Y2NiAs2 in P63/mmc, no. 194 | PET-OMat-S (machine-learned potential) | G_VRH 49.80 GPa | E_VRH 126.7 GPa | c11 166.5 GPa | c12 70.46 GPa | c13 61.43 GPa | c33 123.6 GPa
LaYSiO5 in Pc, no. 7 | SevenNet-0 (machine-learned potential) | G_VRH 37.64 GPa | E_VRH 99.24 GPa | Poisson's ratio (Hill) 0.318
CrRh8 in I4/mmm | MACE-MPA-0 (machine-learned potential) | G_VRH 144.8 GPa | E_VRH 370.3 GPa | c11 484.5 GPa | c12 140.2 GPa | c13 209.8 GPa | c33 421.3 GPa
PdPt2AgO6 in Cmmm, no. 65 | MACE-MPA-0 (machine-learned potential) | G_VRH 52.52 GPa | E_VRH 141.1 GPa | frequency of the highest optical mode at Γ in the computed cell 582.7 cm-1 | ΔE_mix vs. Cmmm Pt3AgO6 and Cmmm Pd3AgO6 -37.30 meV per atom | Poisson's ratio (Hill) 0.343 | vL (polycrystal) 4.784 km s⁻¹